First-principles data

Ga2Te3Se2 (C2/m)
functional: SCAN+rVV10
heat of formation: -0.30 eV atom⁻¹

SrMnNiGe₂(100) surface (I-4m2), 8.3 Å thick film
functional: HSE06
E_vac − E_F: 3.87 eV

Ca₂Pd₂Ag(100) surface (Immm), 4.5 Å thick film
functional: r2SCAN
remark: doubtful
D(E) averaged from about 0.2 eV below to about 0.2 eV above E_F: 0.409 states/eV per atom

TaMo (P4mm), (110) surface, 6.8 Å film
functional: r2SCAN
surface energy: 3.02 J m-2

ordered GaP₀.₇₅As₀.₁₂₅Sb₀.₁₂₅ (Amm2), neutral Ga vacancy (next to 3 P and 1 Sb), 32-atom supercell
functional: r2SCAN
average displacement of first-nearest-neighbor atoms away from the defect site: -0.271 angstrom
largest displacement of a host atom: 0.860 angstrom

Co₂Ni₂InSb(11-20) surface (P-6m2), 8.5 Å thick film
functional: HSE06
remark: not the ground state
D(E) averaged from about 0.2 eV below to about 0.2 eV above E_F: 0.309 states/eV per atom
electron spin polarization in an energy window around E_F: -10.96 %
largest local magnetic moment (spin contribution): 2.071 μ_B

Ba5SrTiO8 (Immm)
functional: SevenNet-l3i5+D3(BJ) (machine-learned potential)
Voigt–Reuss–Hill shear modulus: 42.53 GPa
Hill-averaged Young's modulus: 107.6 GPa
maximum phonon frequency at Γ (simulation cell): 523.7 cm^-1
polycrystalline Poisson's ratio ν (Hill average): 0.265
longitudinal acoustic velocity (polycrystalline average): 5.019 km s⁻¹
v_t (polycrystal): 2.839 km s⁻¹

CaAuIn (Pnma), Pb substituting for In, 25% Pb
functional: HSE06
D(E) averaged from about 0.4 eV below to about 0.4 eV above E_F: 0.376 states/eV per atom

TaAl₆, (101) slab, approximately 8 Å thick, {771} in cubic notation
functional: HSEsol
D(E) averaged from about 0.2 eV below to about 0.2 eV above E_F: 0.439 states/eV per atom

Ga3Al5N7As (Cm), Sn substituting for Ga (site 1 of 3), 1 in 6
functional: r2SCAN
substitution energy: 2.60 eV

CrPd₁₄Te (P4/mmm), neutral Pd vacancy (site 1 of 5), 32-atom supercell, elemental reference states
functional: OFR2
remark: doubtful: it includes the strain energy of another functional's geometry
formation energy: 1.52 eV

CaNi₂O₅ (Pmmn)
functional: HSE06
remark: doubtful
calculated bandgap: 1.34 eV

ZrCoGe (Pnma)
functional: PBEsol
D(E) averaged from about 0.4 eV below to about 0.4 eV above E_F: 0.722 states/eV per atom

B₅P₂AsSb₂ (C2)
functional: HSE06
calculated bandgap: 1.69 eV

V2Pt (I4/mmm), (001) surface, 11.8 Å film
functional: PBEsol+DMFT
calculated bandgap: 0.00 eV

Ca3Gd4O9 (R3), Sr substituting for Ca (site 3 of 3), 1 in 6
functional: PBEsol
lattice parameter along the a axis: 5.830 angstrom
c-axis length: 25.28 angstrom
average bond length at the dopant site (3 nearest neighbors): 2.391 angstrom
lattice volume change on a per-atom basis: 1.017 %

Sc4Pd2AuIn (R-3m), (11-20) surface, 9.5 Å film
functional: PBEsol
calculated bandgap: 0.00 eV

Fe5Si (Cmmm)
functional: r2SCAN
remark: doubtful: it relaxed to a cell whose proportions differ from the given one's by over 8%
net spin moment: 2.08 Bohr magnetons per atom

cobalt distannide (CoSn₂) (I4/mcm), Sb substitutional on Sn, 25% Sb doping
functional: r2SCAN
lattice parameter along the a axis: 6.283 angstrom
c-axis length: 5.524 angstrom
average bond length at the dopant site (15 nearest neighbors): 3.146 angstrom
lattice volume change on a per-atom basis: 0.836 %

ordered AlAs₀.₆Sb₀.₄ (Cm)
functional: mTASK
calculated largest energy gap near the Fermi level: 1.799 eV
calculated electronic gap between occupied and empty levels: 1.799 eV

Cs₂HgSnTe₄(100) surface (I-42m), 9.0 Å thick film
functional: SG4
ionization energy: 5.01 eV

B4NP2As (Cm), Si substituting for B (next to 3 As and 1 P), 1 in 16
functional: r2SCAN+SOC
D(E) averaged from about 0.4 eV below to about 0.4 eV above E_F: 0.119 states/eV per atom

Y3NiSn5 (P31m), neutral Sn vacancy (10-fold site), 27-atom cell, from the pure elements
functional: HSE06
remark: doubtful: it includes the strain energy of another functional's geometry
formation energy: 0.61 eV

ScRh₄Ga₃(10-10) surface (R-3m), 3.7 Å thick film
functional: HSEsol
remark: doubtful: it includes the strain energy of another functional's geometry
surface energy: 2.19 J m-2

GaSb (P42/mnm)
functional: PBEsol
average volume per atom: 30.2 Å³ per atom

RuCo3 (P-3m1), (10-10) surface, 4.4 Å film
functional: HSE06
D(E) averaged from about 0.2 eV below to about 0.2 eV above E_F: 0.359 states/eV per atom
electron spin polarization in an energy window around E_F: -21.96 %
largest local magnetic moment (spin contribution): 2.199 μ_B

CaLaAsSe(11-20) surface (R3m), 10.7 Å thick film
functional: HISS
electron affinity χ: 2.85 eV

ordered GaTe₀.₅S₀.₅ (C2/m)
functional: HISS
CBM effective mass: 0.30 m_0

ScFe₂CP (Cmcm)
functional: LDA
D(E) averaged from about 0.4 eV below to about 0.4 eV above E_F: 0.603 states/eV per atom

Fe₂Ge(100) surface (I4/mmm), 7.6 Å thick film
functional: PBEsol
E_vac − E_F: 4.19 eV

CsTlTeSe₂(001) surface (C2/m), 9.0 Å thick film
functional: LDA
remark: doubtful: it includes the strain energy of another functional's geometry
surface energy: 0.22 J m-2

Ti2VMo5N4 (Pmm2), neutral Ti-on-Mo antisite (site 1 of 5), 24-atom cell
functional: r2SCAN
average displacement of first-nearest-neighbor atoms away from the defect site: -0.007 angstrom
largest displacement of a host atom: 0.035 angstrom